DFT results

DFT-r2SCAN gives CsScCdBr6 [P312] (on the lattice of CsScCdCl6) an average nearest-neighbour interatomic distance of 2.711 Å and a mean bond length between the Br site and its 2 nearest neighbours of 2.666 Å.
DFT-PBEsol predicts that rhombohedral BaLi4P2 [R-3m] has a mean atomic volume of 18.7 Å^3/atom.
DFT-HSE06 predicts that tetragonal ZnRh2Ti [P4/mmm] has a mean atomic volume of 13.9 Å^3/atom.
DFT-PBEsol predicts that MgLi2SnTe4 [I-4] (at 2 GPa) has a mean atomic volume of 30.0 Å^3/atom.
SOGGA predicts that hexagonal AuLiC2 [P-6m2] has a frequency of the lowest Γ-point optical mode (negative values denote imaginary frequencies) of 130.4 1/cm.
DFT-PBEsol predicts that monoclinic MgAg2SiO4 [C2/m] has a formation energy from the elements of -1.77 eV per atom.
DFT-HSE06 gives triclinic Ba4AsP11 [P1] an a of 6.540 Å, a b-axis lattice constant of 7.874 Å, a c lattice constant of 8.223 Å, a density ρ of 3.920 g cm⁻³ and an average nearest-neighbour interatomic distance of 2.459 Å.
HSE06+D3 predicts that rhombohedral HfLi2I6 [R-3] has an a of 7.211 Å, a c lattice constant of 20.96 Å, a density ρ of 5.033 g cm⁻³ and an average nearest-neighbour interatomic distance of 2.865 Å.